Simulation summary

## TiN(100)-supported Rh_3 cluster (bare support), lowest total energy among the structures sampled, no cluster-surface reaction
GGA-PBEsol results
remark: the same calculation in r2SCAN+rVV10 missed its lab check
average adatom–adatom binding energy per atom of the cluster, isolated-adatom reference (positive = attractive): 0.54 eV
single-atom removal energy, referenced to an isolated adatom on the surface: 0.89 eV
energy per atom relative to the bulk metal: 1.61 eV
average binding energy per atom of the supported cluster, free-atom reference (positive = bound): 5.07 eV